Computed values

According to SOGGA, Pd4Ag5 [I4/mmm] has a calculated band gap of 0.00 eV.